ScZr$_{4}$TiGe$_{4}$ (P4/m), keeping the ScZr$_{4}$TiSi$_{4}$ lattice
functional: DFT-PBEsol
electronic density of states near the Fermi level (within about 0.2 eV): 0.947 states/eV per atom
Hill-averaged shear modulus G$_{H}$: 90.77 GPa
polycrystalline Young's modulus (Hill): 227.1 GPa
elastic constant C$_{11}$: 262.2 GPa
elastic constant C$_{12}$: 93.16 GPa
elastic constant C$_{13}$: 107.8 GPa

ScBi$_{3}$Ru$_{2}$O$_{9}$ (C2/m)
functional: DFT (r2SCAN)
magnetization M: 0.15 μB/atom

YZnSn (P6$_{3}$/mmc), under biaxial strain of -0.5% in the (0001) plane
functional: DFT-PBEsol
remark: doubtful
energy relative to the unstrained structure: 0.361 meV per atom

Hf$_{2}$CSe (P6$_{3}$/mmc), under biaxial strain of +0.8% in the (0001) plane
functional: DFT (r2SCAN)
ε$_{⊥}$ (normal to the (0001) plane): -0.469 %